Simulation summary

Si3≡Si• dangling bond near the HfO<sub>2</sub>/Si(001) interface, 0.7 Å into the Si from interface 2, the lower (001) face of Si against HfO2, total charge +1, reaction: Si-H + H in a bond of the channel → bare Si + H2 | DFT (r2SCAN) (remark: one path at one site in one model; the same calculation in HSE06 missed its lab check) | ΔE<sub>IS</sub> relative to a lone neutral dangling bond, H<sub>2</sub> gas and a hole at E<sub>v</sub> of Si: -0.13 eV | TS energy vs. isolated DB⁰ + H<sub>2</sub>(g) + h⁺ at the Si VBM: 0.79 eV | final-state energy relative to the isolated neutral dangling bond, gas-phase H<sub>2</sub> and a hole at the Si VBM: 0.34 eV
BF<sub>3</sub> adsorbate on OH/NH-terminated β-Si<sub>3</sub>N<sub>4</sub>(0001) (6.0 OH nm⁻², 6.0 NH nm⁻²), molecular adsorption, coverage 0.67 nm⁻² | RPBE-D3//r2SCAN+rVV10 (remark: not checked against measurements; the surface is metastable, as it has a lower form; a bond of the surface opens) | binding energy to the surface (negative if bound): -0.49 eV